First-principles data

rhombohedral barium metatitanate, substitutional Mn on the Ti site
functional: r2SCAN meta-GGA
Bader charge of the Mn atom (defect charge +2): 2.06 e
Bader charge of the Mn atom (defect charge +1): 2.01 e
Bader charge of the Mn atom (defect charge 0): 1.96 e
Bader charge of the Mn atom (defect charge -1): 1.80 e
Bader charge of the Mn atom (defect charge -2): 1.54 e